DFT results

Q: What does r²SCAN give for RhSrSi₃ (I4mm)?
A: The bulk modulus B is 105 GPa.

Task: estimate the r2SCAN+rVV10 result for cubic perovskite HgCsF₃.
Answer: bulk modulus B 64 GPa